Q: What does HSE06 give for Co3NiCu6 (space group C2, no. 5) (remark: doubtful: it includes the strain energy of another functional's geometry)?
A: The mixing energy relative to Co2Cu3 and Ni2Cu3 in the Immm structure is -9.734 meV per atom.